Na2TlNbO4 [I-42m], -2% biaxial strain in the (001) plane
functional: r2SCAN meta-GGA
lattice constant a: 5.767 angstrom
lattice parameter c: 7.933 angstrom
volumetric mass density: 5.126 g cm⁻³
average nearest-neighbor distance: 2.080 angstrom
minimum first-shell coordination distance d_min of Na: 2.296 angstrom
largest Na–ligand distance in the first coordination shell: 2.296 angstrom

Ba2BiTaO6 [R-3]
functional: HSE06 hybrid DFT
lattice constant a: 6.081 angstrom
lattice parameter c: 14.70 angstrom
volumetric mass density: 8.049 g cm⁻³
average nearest-neighbor distance: 2.172 angstrom

InAlB2P4 [Pmm2], at 2.5 GPa
functional: HSE06 hybrid DFT
lattice constant a: 3.497 angstrom
cell length b: 7.001 angstrom
lattice parameter c: 5.345 angstrom
volumetric mass density: 3.646 g cm⁻³
average nearest-neighbor distance: 2.125 angstrom
minimum first-shell coordination distance d_min of B: 2.031 angstrom

InO [I4/mmm]
functional: r2SCAN meta-GGA
lattice constant a: 3.923 angstrom
lattice parameter c: 9.514 angstrom
volumetric mass density: 5.934 g cm⁻³
average nearest-neighbor distance: 2.199 angstrom
minimum first-shell coordination distance d_min of O: 2.199 angstrom
largest O–ligand distance in the first coordination shell: 2.199 angstrom

ScCuO2 [C2/m]
functional: HSE06 hybrid DFT
lattice constant a: 5.591 angstrom
cell length b: 3.228 angstrom
lattice parameter c: 6.001 angstrom
volumetric mass density: 4.534 g cm⁻³
average nearest-neighbor distance: 1.908 angstrom
avg. distance from Cu to its 2 NNs: 1.837 angstrom

molybdenum mononitride [P6_3/mmc]
functional: r2SCAN meta-GGA
lattice constant a: 2.845 angstrom
lattice parameter c: 11.39 angstrom
volumetric mass density: 9.142 g cm⁻³
average nearest-neighbor distance: 2.156 angstrom
measured: MoN (hexagonal): density 9.2 g/cm³ (298 K)

CaPdO3 [P6322]
functional: r2SCAN meta-GGA
lattice constant a: 5.423 angstrom
lattice parameter c: 5.312 angstrom
volumetric mass density: 4.774 g cm⁻³
average nearest-neighbor distance: 2.085 angstrom

Cd3S2Se [Pmn2_1]
functional: r2SCAN meta-GGA
lattice constant a: 4.215 angstrom
cell length b: 12.67 angstrom
lattice parameter c: 5.951 angstrom
volumetric mass density: 5.020 g cm⁻³
average nearest-neighbor distance: 2.562 angstrom

ordered Sc0.5In0.5N [R-3m], -1.5% biaxial strain in the (0001) plane
functional: DFT (PBEsol)
lattice constant a: 3.187 angstrom
lattice parameter c: 31.65 angstrom
volumetric mass density: 6.722 g cm⁻³
average nearest-neighbor distance: 2.250 angstrom
minimum first-shell coordination distance d_min of Sc: 2.216 angstrom
largest Sc–ligand distance in the first coordination shell: 2.247 angstrom

Nb3TiC2Sn2 [P3m1]
functional: r2SCAN meta-GGA
lattice constant a: 3.245 angstrom
lattice parameter c: 13.76 angstrom
volumetric mass density: 7.785 g cm⁻³
average nearest-neighbor distance: 2.378 angstrom

In3Ga2AlAs6 [P-4m2]
functional: r2SCAN meta-GGA
lattice constant a: 4.157 angstrom
lattice parameter c: 17.72 angstrom
volumetric mass density: 5.209 g cm⁻³
average nearest-neighbor distance: 2.516 angstrom

wolframite-type scandium tantalate [P2/c], -0.75% biaxial strain in the (010) plane
functional: HSE06 hybrid DFT
lattice constant a: 4.765 angstrom
cell length b: 5.728 angstrom
lattice parameter c: 5.071 angstrom
volumetric mass density: 6.959 g cm⁻³
average nearest-neighbor distance: 1.946 angstrom
minimum first-shell coordination distance d_min of Sc: 2.074 angstrom